{"compound": "OH⁻ + SiOCl fragmentation channel of gas-phase SiOCl(OH)⁻", "method": "ωB97M-V//ωB97X-D3(BJ)", "remark": "not checked against measurements", "E_diss at 0 K [eV]": 4.69}